Calculated properties

Formula, Space group, Theory, Result
Ag2Mg2Pd3, "R-3m, #166", r²SCAN, first-neighbor distance r(Mg–Pd) 2.58 Å; first-neighbor distance r(Pd–Ag) 2.72 Å
Na2O7Se2, "P-1, #2", r²SCAN, first-neighbor distance r(Se–O) 1.61 Å; first-neighbor distance r(Na–O) 2.35 Å
Fe8LaV4, "I4/mmm, #139", r²SCAN, d_NN(Fe–Fe) 2.38 Å; d_NN(V–V) 2.45 Å; first-neighbor distance r(La–Fe) 3.13 Å
F6NaSrTi, "P2_12_12_1, #19", r²SCAN+U, first-neighbor distance r(Ti–F) 1.93 Å; first-neighbor distance r(Na–F) 2.24 Å; first-neighbor distance r(Sr–F) 2.38 Å
Li2CeAcTe4, P2/m, r²SCAN+rVV10, first-neighbor distance r(Li–Te) 3.07 Å; first-neighbor distance r(Ce–Te) 3.20 Å; first-neighbor distance r(Ac–Te) 3.29 Å
Ga2Tb, "P6/mmm, #191", r²SCAN, d_NN(Ga–Ga) 2.41 Å; first-neighbor distance r(Tb–Ga) 3.18 Å
Sr2Au2Zn, C2/m, r²SCAN, first-neighbor distance r(Au–Zn) 2.62 Å; first-neighbor distance r(Sr–Au) 3.24 Å; first-neighbor distance r(Sr–Zn) 3.25 Å
Ba6MgSr3, "P2_1/m, #11", r²SCAN, d_NN(Ba–Ba) 4.05 Å; first-neighbor distance r(Ba–Sr) 4.10 Å; first-neighbor distance r(Sr–Mg) 4.12 Å
Al10Fe2Th, "Cmcm, #63", r²SCAN, first-neighbor distance r(Fe–Al) 2.53 Å; d_NN(Al–Al) 2.58 Å; first-neighbor distance r(Th–Al) 3.13 Å
ordered Hg0.75Cd0.25Cl2, "R-3m, #166", r²SCAN+rVV10, first-neighbor distance r(Cd–Cl) 2.64 Å; first-neighbor distance r(Hg–Cl) 2.68 Å
Au4Ca2SrY, "R-3m, #166", r²SCAN, first-neighbor distance r(Y–Au) 2.99 Å; first-neighbor distance r(Ca–Au) 3.02 Å; first-neighbor distance r(Sr–Au) 3.22 Å
In4Pt4Sc3, "Immm, #71", r²SCAN, first-neighbor distance r(Pt–In) 2.74 Å; first-neighbor distance r(Sc–Pt) 2.83 Å